Calculated properties

Formula & Case & Functional & Remark & Result \\
\hline
Si(110):H (1 H per top Si) + 3.2 HCl/nm² & recoil ejection of Cl from the surface, kick along the outward normal to the Cl atom, which has 1 Cl-Si bond to the surface and is outermost, 1.25 nm² cell at 0 K, one trajectory after a recoil of 5.304 eV, the departing fragment being the kicked atoms with any ligands that hung on them, less any that have broken away & r2SCAN molecular dynamics & - & inward force on the departing fragment at 9.88 fs 2.33 eV/Å; inward force on the departing fragment at 21.43 fs 2.56 eV/Å; inward force on the departing fragment at 34.54 fs 2.38 eV/Å; inward force on the departing fragment at 52.14 fs 2.25 eV/Å; inward force on the departing fragment at 159.94 fs 1.12 eV/Å; inward force on the departing fragment at 222.37 fs 2.72 eV/Å \\
reaction MoO2Cl2* + Si* → MoO2Cl* + SiCl* on Si-terminated Mo3Si(110) precovered with 11.8 O per nm² & in-plane cell area 1.35 nm² & optB88-vdW//rev-vdW-DF2 & the same calculation in rev-vdW-DF2 missed its lab check on clean surfaces' barriers; the layer has a lower arrangement that the search missed; the barrier may be too high, as the path starts above the reactants' lowest state; the surface itself rearranges; the layer rearranges into a higher form than its reference, and a lower one may exist & transition-state destabilisation relative to the clean surface, both energies referenced to the gas (positive = less stable) 5.02 eV \\